We ran PET-OMat-S (machine-learned potential) on PtNiFeV (space group P4/mmm, #123) (1/1 superlattice) and found that its formation energy is -0.27 eV/atom.
When NiAs-type SnIr is calculated with SOGGA, the formation energy is -0.23 eV/atom.
We ran r2SCAN on AgCuCo2W2Ti2 (space group Pm, #6) (2/2 superlattice) and found that its formation energy is 0.18 eV/atom.
We ran vdW-DF-cx on Ba2Sr2SbBiO (space group I4mm, #107) (1/1 superlattice) (remark: doubtful: it includes the strain energy of another functional's geometry) and found that its formation energy is -1.66 eV/atom.
When InCdSr4Si2 (space group Pmm2, #25) (1/1 superlattice) is calculated with PET-OMAD-S (machine-learned potential), the formation energy is -0.39 eV/atom.
We ran rev-vdW-DF2 on a free-standing 2D crystal of Sc2Se3 (scandium(III) selenide) and found that its formation energy is -1.65 eV/atom.
When AuSrP (space group I-4m2, #119) is calculated with PBEsol, the formation energy is -0.87 eV/atom.
We ran PBEsol on AgCuPd4Fe2 (space group P4/mmm, #123) (1/1 superlattice) and found that its formation energy is -0.07 eV/atom.